monoclinic CdIn5Al2Sb8 (#5), close pair / HSE06 (remark: doubtful: it includes the strain energy of another functional's geometry) / pair interaction energy E_int (negative values indicate attraction) 0.020 eV
trigonal MoRhCo2 (11-20) (#156), 5.3 Å film / HSE06 / E_vac − EF 4.20 eV
hexagonal Au7Al3 (#186), point defect Cd_{Al}, 1 in 12 / r²SCAN+SOC (remark: doubtful: it includes the strain energy of another functional's geometry) / energy of substitution 0.73 eV
Mg5ZnO6 (R32), N substituting for O (site 1 of 3), 1 in 24 / HSEsol / calculated E_LUMO − E_HOMO 2.291 eV / net spin magnetisation per cell 1 Bohr magnetons / largest local magnetic moment (spin contribution) 0.678 Bohr magnetons
NiC2N2Se2 (C2/m) / PBEsol+SOC / largest local magnetic moment (spin contribution) 1.233 Bohr magnetons / highest atom-resolved orbital moment mL in absolute value 0.099 Bohr magnetons
monoclinic PtCo2NiGe4 (#6) / LDA / DOS within ~0.4 eV of EF 0.412 states/eV per atom
triclinic BaI4 (010) (#2), 15.7 Å film / HSE12 / calculated direct band gap 2.566 eV
hexagonal Ti2CuAl3 (#194), neutral point defect Ti_{Al}, 36-atom cell / PBEsol+DMFT / largest paramagnetic-state d-shell local moment at long times 0.439 Bohr magnetons / largest instantaneous d-electron local moment 1.697 Bohr magnetons